crystal & symmetry & case & functional & remark & result \\
\hline
Y$_2$Pt$_3$Pd$_3$ & Pmmm & +2% biaxial strain in the (001) plane & TPSS & - & density of states N(E) averaged over approximately E$_F$ ± 0.2 eV 0.710 states/eV per atom \\
Sb$_2$AsTe$_2$ & C2/m & - & r²SCAN+D3(BJ) & - & density of states N(E) averaged over approximately E$_F$ ± 0.2 eV 0.146 states/eV per atom \\
Cs$_2$NaNbOF$_5$ & I4mm & +0.5% uniaxial strain along [110] & LDA & - & density of states N(E) averaged over approximately E$_F$ ± 0.2 eV 0.542 states/eV per atom \\
ordered Hf$_{0.25}$Zr$_{0.25}$Ti$_{0.5}$N & R3m & at 3 GPa & PBEsol & - & density of states N(E) averaged over approximately E$_F$ ± 0.2 eV 0.333 states/eV per atom \\
PtAg$_5$ & P$\bar{6}$2m & - & HSE06 & - & density of states N(E) averaged over approximately E$_F$ ± 0.2 eV 0.224 states/eV per atom \\
tungsten & Fd$\bar{3}$m & - & PBEsol & - & density of states N(E) averaged over approximately E$_F$ ± 0.2 eV 1.396 states/eV per atom \\
TiSn$_2$S$_6$ & P$\bar{3}$1m & - & rev-vdW-DF2 & - & density of states N(E) averaged over approximately E$_F$ ± 0.2 eV 0.167 states/eV per atom \\
TaNb$_6$ & I4/mmm & +0.8% biaxial strain in the (001) plane & HSE06 & doubtful: the k-mesh, or the interpolation on it, may be too coarse & density of states N(E) averaged over approximately E$_F$ ± 0.2 eV 1.151 states/eV per atom \\
Hf$_2$ZrCo & Cmc2$_1$ & -2.4% uniaxial strain along [100] & r²SCAN+rVV10 & - & density of states N(E) averaged over approximately E$_F$ ± 0.2 eV 1.103 states/eV per atom \\
fluorite-type iron disilicide & - & +4.5% shear strain between [110] and [001] & rSCAN & - & density of states N(E) averaged over approximately E$_F$ ± 0.2 eV 0.830 states/eV per atom; Fermi-surface average of v$_F$ 4.175 10⁵ m/s; energy relative to the unstrained structure 3.415 meV atom⁻¹; shear stress 1.976 GPa \\
TiTaNiCu2 & P4/nmm & -3.6% biaxial strain in the (110) plane & BLYP & - & density of states N(E) averaged over approximately E$_F$ ± 0.2 eV 0.622 states/eV per atom; energy relative to the unstrained structure 37.68 meV atom⁻¹; average in-plane normal stress (+ tensile, − compressive) -12.74 GPa \\
GdCo$_2$Ge$_2$ & I4/mmm & - & PBEsol+U & not the ground state & density of states N(E) averaged over approximately E$_F$ ± 0.2 eV 0.685 states/eV per atom; spin polarization near the Fermi level 12.81 %; max. atomic spin moment m$_s$ 7.076 μ_B \\
BiTe & Fm-3m & - & N12-SX & - & density of states N(E) averaged over approximately E$_F$ ± 0.2 eV 0.713 states/eV per atom \\
V$_4$ZnC$_2$As & P$\bar{6}$m2 & +0.75% uniaxial strain along [11-20] & r²SCAN+D3(BJ)-ATM & - & density of states N(E) averaged over approximately E$_F$ ± 0.2 eV 0.509 states/eV per atom; energy relative to the unstrained structure 0.618 meV atom⁻¹; applied uniaxial stress (σ > 0 for tension) 2.115 GPa \\
Ti$_2$PdNiSi$_4$ & Pm & - & LDA & - & density of states N(E) averaged over approximately E$_F$ ± 0.2 eV 0.605 states/eV per atom \\
Pb2Se3 & R-3c & +1% biaxial strain in the (0001) plane & TM & - & density of states N(E) averaged over approximately E$_F$ ± 0.2 eV 0.844 states/eV per atom \\